{"compound": "ordered Mg0.2Zn0.8O", "space_group": "R3m", "system": "chlorine at the oxygen position (Cl_O) (site 2 of 5), 1/20 substitution", "method": "DFT-r2SCAN", "remark": "doubtful", "substitution energy [eV]": 2.76}
{"compound": "Co5NiAgCu", "space_group": "P2", "system": "neutral Ni vacancy, 32-atom cell, from the pure elements", "method": "r2SCAN+rVV10", "remark": "doubtful: it includes the strain energy of another functional's geometry", "defect formation energy [eV]": 1.27}
{"compound": "CoPtNi2", "space_group": "P4/mmm", "method": "SevenNet-0 (machine-learned potential)", "bulk modulus [GPa]": 210}
{"compound": "(110) MnAlSi surface", "space_group": "I4mm", "system": "4.2 Å thin film", "method": "optPBE-vdW", "work function [eV]": 4.43}
{"compound": "(11-20) CsY2TlSe4 surface", "space_group": "P-6m2", "system": "6.2 Å thin film", "method": "HSEsol", "electron affinity [eV]": 2.24}
{"compound": "CsIF6", "space_group": "R-3", "method": "B3PW91", "calculated widest gap near the Fermi level [eV]": 5.701, "calculated gap between filled and empty levels [eV]": 5.701}
{"compound": "Hf3Ru4Fe", "space_group": "P4/mmm", "system": "neutral vacant hafnium site (Va_Hf) (8-fold site), supercell size: 32 atoms", "method": "DFT-r2SCAN", "remark": "doubtful", "net spin moment of the cell [μB]": 17.66}
{"compound": "Li3PSO3", "space_group": "Cm", "method": "TASK", "mean electron mass [m_e]": 0.69}
{"compound": "Y2PdGa7", "space_group": "P-4m2", "system": "neutral Ga vacancy (site 5 of 5), 30-atom cell", "method": "DFT-r2SCAN", "density of states within about 0.4 eV of the Fermi level [states/eV per atom]": 0.309}
{"compound": "NaBaNb2O6", "space_group": "Cmmm", "method": "DFT (LDA)", "density of states within about 0.4 eV of the Fermi level [states/eV per atom]": 0.177}
{"compound": "LaAgAl4Ge2", "space_group": "R-3m", "method": "DFT-r2SCAN", "density of states within about 0.2 eV of the Fermi level [states/eV per atom]": 0.209}
{"compound": "Hf4NbC2N3", "space_group": "C2/m", "method": "DFT-r2SCAN", "lattice constant a [Å]": 10.70, "lattice constant b [Å]": 3.211, "lattice constant c [Å]": 7.872}